Simulation summary

compound & case & functional & remark & initial-state ΔBE(In 1s) vs. the In mean in the defect-free film [eV] & In 1s BE shift (initial state only, same atom, defective minus pristine) [eV] \\
\hline
amorphous In-Ga-Zn oxide (In:Ga:Zn = 2:3:1) & In atom (bonded to 5 O; 3.81 Å from the defect) at interstitial H (charge +1; as a hydroxyl; nearest metals Ga at 2.3 Å, Zn at 2.5 Å, In at 2.6 Å, Ga at 3.0 Å and In at 3.2 Å) & r²SCAN & not checked against measurements; a learned potential made the glass; without the cell's charged background, about 0.2 eV higher per unit of positive charge; with the core hole its sign may differ & 0.18 & -0.09 \\
amorphous multicomponent oxide with In, Ga and Zn cations in a mole ratio of 3:1:1 & In atom (bonded to 6 O; 3.47 Å from the defect) at interstitial H (charge -1; as a hydroxyl; nearest metals Zn at 2.5 Å, In at 2.6 Å, In at 2.6 Å, Ga at 2.6 Å and In at 2.9 Å) & r²SCAN & not checked against measurements; a learned potential made the glass; metals trap two of the electrons, and in HSE06 such forms are almost never as stable as charge +1; includes a lasting rearrangement of the glass; without the cell's charged background, about 0.2 eV higher per unit of positive charge; with the core hole its sign may differ & -0.11 & 0.08 \\